{"compound": "BiAsS3", "space_group": "Pmn21", "method": "HSE06+D3(BJ)", "remark": "doubtful: it includes the strain energy of another functional's geometry", "mixing energy relative to As2S3 and Bi2S3 in the Pnma structure [meV per atom]": 48.83}